Computed values

PBEsol, quasi-harmonic to first order predicts that beta-NiGa has a mean linear thermal expansion at 300 K by PBEsol of 17.5 10⁻⁶/K, a mean linear thermal expansion from 300 to 1000 K by PBEsol of 18.2 10⁻⁶/K, a mean Grüneisen parameter at 300 K by PBEsol of 2.69 and a thermal pressure coefficient at 300 K by PBEsol of 8.99 MPa/K. In experiments on it, the linear thermal expansion coefficient is 15.7 10⁻⁶/K (293 K, provisional recommended values). PBEsol, quasi-harmonic to first order predicts that BaHfN2 (P4/nmm) has a mean linear thermal expansion at 300 K by PBEsol of 7.7 10⁻⁶/K, a mean linear thermal expansion from 300 to 1000 K by PBEsol of 8.5 10⁻⁶/K, a mean Grüneisen parameter at 300 K by PBEsol of 1.30 and a thermal pressure coefficient at 300 K by PBEsol of 2.52 MPa/K. PBEsol, quasi-harmonic to first order gives praseodymium osmium iridium boride (PrOsIrB2) (Fdd2) a mean linear thermal expansion at 300 K by PBEsol of 5.2 10⁻⁶/K, a mean linear thermal expansion from 300 to 1000 K by PBEsol of 6.0 10⁻⁶/K and a mean Grüneisen parameter at 300 K by PBEsol of 1.39. PBEsol, quasi-harmonic to first order gives barium palladium germanide (BaPd4Ge12) (Im-3) a mean linear thermal expansion at 300 K by PBEsol of 10.4 10⁻⁶/K, a mean linear thermal expansion from 300 to 1000 K by PBEsol of 10.9 10⁻⁶/K, a mean Grüneisen parameter at 300 K by PBEsol of 1.44 and a thermal pressure coefficient at 300 K by PBEsol of 3.01 MPa/K. PBEsol, quasi-harmonic to first order predicts that Zr2TaCN2 (I4/mmm) has a mean linear thermal expansion at 300 K by PBEsol of 6.3 10⁻⁶/K, a mean linear thermal expansion from 300 to 1000 K by PBEsol of 7.4 10⁻⁶/K and a mean Grüneisen parameter at 300 K by PBEsol of 1.87. PBEsol, quasi-harmonic to first order gives the Zr-Cd-Pb compound Zr5CdPb3 (P6_3/mcm) a mean linear thermal expansion at 300 K by PBEsol of 10.3 10⁻⁶/K, a mean linear thermal expansion from 300 to 1000 K by PBEsol of 10.8 10⁻⁶/K, a mean Grüneisen parameter at 300 K by PBEsol of 1.78 and a thermal pressure coefficient at 300 K by PBEsol of 3.30 MPa/K. PBEsol, quasi-harmonic to first order predicts that HfZr (Pnma) has a mean linear thermal expansion at 300 K by PBEsol of 6.5 10⁻⁶/K, a mean linear thermal expansion from 300 to 1000 K by PBEsol of 6.8 10⁻⁶/K and a mean Grüneisen parameter at 300 K by PBEsol of 1.11. PBEsol, quasi-harmonic to first order predicts that yttrium beryllium aluminum phosphide (YBe4Al4P8) (P-3m1) has a mean linear thermal expansion at 300 K by PBEsol of 4.8 10⁻⁶/K, a mean linear thermal expansion from 300 to 1000 K by PBEsol of 6.4 10⁻⁶/K, a mean Grüneisen parameter at 300 K by PBEsol of 0.65 and a thermal pressure coefficient at 300 K by PBEsol of 1.24 MPa/K. PBEsol, quasi-harmonic to first order predicts that ThRu4Sb12 (Im-3) has a mean linear thermal expansion at 300 K by PBEsol of 8.7 10⁻⁶/K, a mean linear thermal expansion from 300 to 1000 K by PBEsol of 9.0 10⁻⁶/K, a mean Grüneisen parameter at 300 K by PBEsol of 1.67 and a thermal pressure coefficient at 300 K by PBEsol of 2.83 MPa/K. PBEsol, quasi-harmonic to first order predicts that Cu2Si3P5 (Imm2) has a mean linear thermal expansion at 300 K by PBEsol of 4.4 10⁻⁶/K, a mean linear thermal expansion from 300 to 1000 K by PBEsol of 5.6 10⁻⁶/K, a mean Grüneisen parameter at 300 K by PBEsol of 0.67 and a thermal pressure coefficient at 300 K by PBEsol of 1.33 MPa/K. PBEsol, quasi-harmonic to first order gives thallium bismuth telluride (Tl3BiTe3) (R3c) a mean linear thermal expansion at 300 K by PBEsol of 25.0 10⁻⁶/K, a mean Grüneisen parameter at 300 K by PBEsol of 1.77 and a thermal pressure coefficient at 300 K by PBEsol of 2.21 MPa/K. PBEsol, quasi-harmonic to first order predicts that MgPd6BBi (P42/mmc) has a mean linear thermal expansion at 300 K by PBEsol of 11.8 10⁻⁶/K, a mean linear thermal expansion from 300 to 1000 K by PBEsol of 12.5 10⁻⁶/K, a mean Grüneisen parameter at 300 K by PBEsol of 2.11 and a thermal pressure coefficient at 300 K by PBEsol of 5.38 MPa/K. PBEsol, quasi-harmonic to first order predicts that the Na-Dy-Pb compound NaDyPb2 (P4/mmm) has a mean linear thermal expansion at 300 K by PBEsol of 19.4 10⁻⁶/K and a mean Grüneisen parameter at 300 K by PBEsol of 1.73. PBEsol, quasi-harmonic to first order gives the Pr-Mg-Au-Zn compound Pr2MgAu5Zn2 (R-3m) a mean linear thermal expansion at 300 K by PBEsol of 16.7 10⁻⁶/K, a mean linear thermal expansion from 300 to 1000 K by PBEsol of 17.1 10⁻⁶/K, a mean Grüneisen parameter at 300 K by PBEsol of 2.35 and a thermal pressure coefficient at 300 K by PBEsol of 4.75 MPa/K. PBEsol, quasi-harmonic to first order gives zinc-blende Ge0.5Si0.5 a mean linear thermal expansion at 300 K by PBEsol of 4.3 10⁻⁶/K, a mean linear thermal expansion from 300 to 1000 K by PBEsol of 5.1 10⁻⁶/K and a mean Grüneisen parameter at 300 K by PBEsol of 0.61. PBEsol, quasi-harmonic to first order predicts that L12 YTl3 has a mean linear thermal expansion at 300 K by PBEsol of 20.4 10⁻⁶/K, a mean Grüneisen parameter at 300 K by PBEsol of 2.13 and a thermal pressure coefficient at 300 K by PBEsol of 3.44 MPa/K. PBEsol, quasi-harmonic to first order predicts that niobium diphosphide (C2/m) has a mean linear thermal expansion at 300 K by PBEsol of 5.2 10⁻⁶/K, a mean linear thermal expansion from 300 to 1000 K by PBEsol of 5.9 10⁻⁶/K and a mean Grüneisen parameter at 300 K by PBEsol of 1.12. PBEsol, quasi-harmonic to first order gives terbium zinc antimonide (Tb2ZnSb4) (P-4m2) a mean linear thermal expansion at 300 K by PBEsol of 12.7 10⁻⁶/K, a mean linear thermal expansion from 300 to 1000 K by PBEsol of 13.0 10⁻⁶/K, a mean Grüneisen parameter at 300 K by PBEsol of 1.52 and a thermal pressure coefficient at 300 K by PBEsol of 2.44 MPa/K. PBEsol, quasi-harmonic to first order gives lithium manganese zirconium bromide (Li2MnZr2Br12) (P-31m) a mean linear thermal expansion at 300 K by PBEsol of 41.0 10⁻⁶/K, a mean Grüneisen parameter at 300 K by PBEsol of 1.26 and a thermal pressure coefficient at 300 K by PBEsol of 1.77 MPa/K. PBEsol, quasi-harmonic to first order gives molybdenum cobalt boride (MoCoB) (Pnma) a mean linear thermal expansion at 300 K by PBEsol of 6.1 10⁻⁶/K, a mean linear thermal expansion from 300 to 1000 K by PBEsol of 7.2 10⁻⁶/K, a mean Grüneisen parameter at 300 K by PBEsol of 1.77 and a thermal pressure coefficient at 300 K by PBEsol of 5.96 MPa/K. PBEsol, quasi-harmonic to first order gives CuSiP2 (I-42d) a mean linear thermal expansion at 300 K by PBEsol of 3.1 10⁻⁶/K, a mean linear thermal expansion from 300 to 1000 K by PBEsol of 4.2 10⁻⁶/K, a mean Grüneisen parameter at 300 K by PBEsol of 0.45 and a thermal pressure coefficient at 300 K by PBEsol of 0.93 MPa/K. PBEsol, quasi-harmonic to first order predicts that thiospinel CuZr2S4 has a mean linear thermal expansion at 300 K by PBEsol of 7.9 10⁻⁶/K, a mean linear thermal expansion from 300 to 1000 K by PBEsol of 8.8 10⁻⁶/K, a mean Grüneisen parameter at 300 K by PBEsol of 1.22 and a thermal pressure coefficient at 300 K by PBEsol of 2.36 MPa/K. PBEsol, quasi-harmonic to first order gives inverse perovskite La3InN a mean linear thermal expansion at 300 K by PBEsol of 8.3 10⁻⁶/K, a mean linear thermal expansion from 300 to 1000 K by PBEsol of 8.8 10⁻⁶/K, a mean Grüneisen parameter at 300 K by PBEsol of 1.15 and a thermal pressure coefficient at 300 K by PBEsol of 1.77 MPa/K. PBEsol, quasi-harmonic to first order gives sodium magnesium antimonide (NaMgSb) (P4/nmm) a mean linear thermal expansion at 300 K by PBEsol of 25.2 10⁻⁶/K, a mean Grüneisen parameter at 300 K by PBEsol of 1.44 and a thermal pressure coefficient at 300 K by PBEsol of 2.10 MPa/K. PBEsol, quasi-harmonic to first order gives CaPtAs (I41md) a mean linear thermal expansion at 300 K by PBEsol of 11.5 10⁻⁶/K, a mean linear thermal expansion from 300 to 1000 K by PBEsol of 12.0 10⁻⁶/K and a mean Grüneisen parameter at 300 K by PBEsol of 1.59. PBEsol, quasi-harmonic to first order predicts that marcasite-type ruthenium diphosphide (Pnnm) has a mean linear thermal expansion at 300 K by PBEsol of 4.8 10⁻⁶/K, a mean linear thermal expansion from 300 to 1000 K by PBEsol of 5.6 10⁻⁶/K and a mean Grüneisen parameter at 300 K by PBEsol of 1.21. PBEsol, quasi-harmonic to first order predicts that the Ti-Rh-Ir compound TiRh5Ir4 (R-3m) has a mean linear thermal expansion at 300 K by PBEsol of 7.2 10⁻⁶/K, a mean linear thermal expansion from 300 to 1000 K by PBEsol of 7.7 10⁻⁶/K, a mean Grüneisen parameter at 300 K by PBEsol of 2.31 and a thermal pressure coefficient at 300 K by PBEsol of 6.71 MPa/K. PBEsol, quasi-harmonic to first order gives the Ta-Au-Be compound Ta2AuBe2 (P4/mbm) a mean linear thermal expansion at 300 K by PBEsol of 7.0 10⁻⁶/K, a mean linear thermal expansion from 300 to 1000 K by PBEsol of 7.8 10⁻⁶/K, a mean Grüneisen parameter at 300 K by PBEsol of 1.64 and a thermal pressure coefficient at 300 K by PBEsol of 4.18 MPa/K. PBEsol, quasi-harmonic to first order predicts that hafnium nickel antimonide (Hf5NiSb3) (P6_3/mcm) has a mean linear thermal expansion at 300 K by PBEsol of 10.0 10⁻⁶/K, a mean linear thermal expansion from 300 to 1000 K by PBEsol of 10.4 10⁻⁶/K, a mean Grüneisen parameter at 300 K by PBEsol of 1.90 and a thermal pressure coefficient at 300 K by PBEsol of 3.96 MPa/K. PBEsol, quasi-harmonic to first order gives radium zirconium oxide (RaZrO3) (Pm-3m) a mean linear thermal expansion at 300 K by PBEsol of 7.1 10⁻⁶/K, a mean linear thermal expansion from 300 to 1000 K by PBEsol of 8.0 10⁻⁶/K and a mean Grüneisen parameter at 300 K by PBEsol of 1.44. PBEsol, quasi-harmonic to first order predicts that magnesium zinc molybdenum nitride (Mg2Zn2Mo5N9) (R3m) has a mean linear thermal expansion at 300 K by PBEsol of 5.7 10⁻⁶/K, a mean linear thermal expansion from 300 to 1000 K by PBEsol of 7.2 10⁻⁶/K, a mean Grüneisen parameter at 300 K by PBEsol of 1.50 and a thermal pressure coefficient at 300 K by PBEsol of 4.44 MPa/K. PBEsol, quasi-harmonic to first order gives the La-Pt compound LaPt (Fm-3m) a mean linear thermal expansion at 300 K by PBEsol of 9.4 10⁻⁶/K, a mean linear thermal expansion from 300 to 1000 K by PBEsol of 9.7 10⁻⁶/K, a mean Grüneisen parameter at 300 K by PBEsol of 1.49 and a thermal pressure coefficient at 300 K by PBEsol of 2.36 MPa/K.